First-principles data

| Crystal | Case | Method | Lowest zone-centre optic mode frequency (negative when imaginary) [cm⁻¹] |
|---|---|---|---|
| linnaeite (tricobalt tetrasulfide) | +0.75% biaxial strain in the (001) plane | MACE-MPA-0 (machine-learned potential) | 108.6 |
| Cl6SiZn | two-dimensional (2D) nanosheet | CHGNet 0.3.0 (machine-learned potential) | 70.00 |